r2SCAN predicts that a neutral vacant Ni site (Va$_\text{Ni}$) in Ni$_3$Mo [No. 194] (24-atom cell) has a density of states within about 0.4 eV of the Fermi level of 1.004 states/eV per atom.
r2SCAN+rVV10 predicts that Al$_3$Ni$_5$ [No. 55] has a formation energy of -0.5 eV/atom.
BEEF-vdW gives Te at the I position (Te$_\text{I}$) in CaI$_2$ [No. 166] (1 in 24) a net spin moment of the cell of 1.003 μB.
r2SCAN predicts that a (001) thin film of Mo (about 8 Å thick, with Fe for the outermost Mo) has a work function of 4.4 eV.